First-principles data

Formula & Case & Theory & Remark & Result \\
\hline
a-SiO$_2$ with a surface OH coverage of 4.1 per nm² & TaCl5 adsorbed, 1.45 nm² cell & transition-state theory on r2SCAN+rVV10 & not checked against measurements; one patch of a glass that a learned potential made; the slab has a lower form & Arrhenius activation energy of molecular desorption at 250 °C 1.13 eV; log10 of the pre-exponential for desorption of the adsorbed molecule without reaction, in s⁻¹, at 250 °C 17.7; 150 °C rate constant for desorption as the intact molecule, as log10(k/s⁻¹) 4.2; 250 °C rate constant for desorption as the intact molecule, as log10(k/s⁻¹) 6.8; 350 °C rate constant for desorption as the intact molecule, as log10(k/s⁻¹) 8.5; 450 °C rate constant for desorption as the intact molecule, as log10(k/s⁻¹) 9.7 \\
amorphous HfO2 with 6.7 OH per nm² & HfCl4 adsorbed on a full inhibitor layer of butylamine (bound by BuNH2 + OH* → C4H10N* + H2O; 4.2 per nm²), less one molecule per cell,, 1.19 nm² cell & transition-state theory on optB88-vdW//r2SCAN+rVV10 & not checked against measurements; one patch of a glass that a learned potential made; with estimated vibrations & Arrhenius activation energy of molecular desorption at 250 °C 1.91 eV; 150 °C rate constant for desorption as the intact molecule, as log10(k/s⁻¹) -5.6; 250 °C rate constant for desorption as the intact molecule, as log10(k/s⁻¹) -1.2; 350 °C rate constant for desorption as the intact molecule, as log10(k/s⁻¹) 1.7 \\
clean (0001) surface of ruthenium & methoxo(methyl)bis(methylcyclopentadienyl)hafnium adsorbed on a full inhibitor layer of butanal (bound by butanal → C4H7O* + ½ H2; 3.8 per nm²), less one molecule per cell,, 1.57 nm² cell & transition-state theory on r2SCAN+rVV10 & not checked against measurements; with estimated vibrations & Arrhenius activation energy of molecular desorption at 250 °C 1.08 eV; log10 of the pre-exponential for desorption of the adsorbed molecule without reaction, in s⁻¹, at 250 °C 18.8; 150 °C rate constant for desorption as the intact molecule, as log10(k/s⁻¹) 5.9; 250 °C rate constant for desorption as the intact molecule, as log10(k/s⁻¹) 8.4; 350 °C rate constant for desorption as the intact molecule, as log10(k/s⁻¹) 10.0 \\
OH- and NH-terminated β-Si$_3$N$_4$(0001) (6.0 OH/nm², 6.0 NH/nm²) & tetrakis(dimethylamido)hafnium adsorbed on a full inhibitor layer of (dimethylamino)trimethylsilane (bound by SiMe3(NMe2) + H* → SiC3H9* + C2H7N; 2.0 per nm²), less one molecule per cell,, 1.50 nm² cell & transition-state theory on rev-vdW-DF2//r2SCAN+rVV10 & not checked against measurements; the slab has a lower form; with estimated vibrations & Arrhenius activation energy of molecular desorption at 250 °C 1.04 eV; 150 °C rate constant for desorption as the intact molecule, as log10(k/s⁻¹) 7.5; 250 °C rate constant for desorption as the intact molecule, as log10(k/s⁻¹) 9.8; 350 °C rate constant for desorption as the intact molecule, as log10(k/s⁻¹) 11.4 \\
clean (110) surface of tungsten & pentakis(dimethylamido)tantalum adsorbed on a full inhibitor layer of bis(dimethylamino)dimethylsilane (bound by SiMe2(NMe2)2 → SiC4H12N* + C2H6N*; 1.3 per nm²), less one molecule per cell,, 1.48 nm² cell & transition-state theory on r2SCAN+rVV10 & not checked against measurements; with estimated vibrations & Arrhenius activation energy of molecular desorption at 250 °C 1.12 eV; log10 of the pre-exponential for desorption of the adsorbed molecule without reaction, in s⁻¹, at 250 °C 19.6; 150 °C rate constant for desorption as the intact molecule, as log10(k/s⁻¹) 6.3; 250 °C rate constant for desorption as the intact molecule, as log10(k/s⁻¹) 8.8; 350 °C rate constant for desorption as the intact molecule, as log10(k/s⁻¹) 10.5 \\
pristine amorphous Al$_2$O$_3$ & tetrakis(ethylmethylamido)hafnium adsorbed, 1.11 nm² cell & transition-state theory on r2SCAN+rVV10 & crowded by its periodic images; includes a rearrangement of the surface; one patch of a glass that a learned potential made & Arrhenius activation energy of molecular desorption at 250 °C 4.35 eV; log10 of the pre-exponential for desorption of the adsorbed molecule without reaction, in s⁻¹, at 250 °C 24.3; 150 °C rate constant for desorption as the intact molecule, as log10(k/s⁻¹) -27.5; 250 °C rate constant for desorption as the intact molecule, as log10(k/s⁻¹) -17.6; 350 °C rate constant for desorption as the intact molecule, as log10(k/s⁻¹) -10.8; 450 °C rate constant for desorption as the intact molecule, as log10(k/s⁻¹) -6.0 \\
TiN(111):F (one F in each N site of the next layer to grow) & aniline adsorbed, 0.93 nm² cell & transition-state theory on optB88-vdW//r2SCAN+rVV10 & not checked against measurements & Arrhenius activation energy of molecular desorption at 250 °C 0.54 eV; 150 °C rate constant for desorption as the intact molecule, as log10(k/s⁻¹) 10.1; 250 °C rate constant for desorption as the intact molecule, as log10(k/s⁻¹) 11.4; 350 °C rate constant for desorption as the intact molecule, as log10(k/s⁻¹) 12.2; 450 °C rate constant for desorption as the intact molecule, as log10(k/s⁻¹) 12.8 \\
clean (110) surface of molybdenum & tetrakis(dimethylamido)hafnium adsorbed on a full inhibitor layer of aniline (bound by aniline → C6H6N* + ½ H2; 2.6 per nm²), 1.54 nm² cell & transition-state theory on optB88-vdW//r2SCAN+rVV10 & not checked against measurements; with estimated vibrations & Arrhenius activation energy of molecular desorption at 250 °C 0.92 eV; 150 °C rate constant for desorption as the intact molecule, as log10(k/s⁻¹) 8.1; 250 °C rate constant for desorption as the intact molecule, as log10(k/s⁻¹) 10.2; 350 °C rate constant for desorption as the intact molecule, as log10(k/s⁻¹) 11.6 \\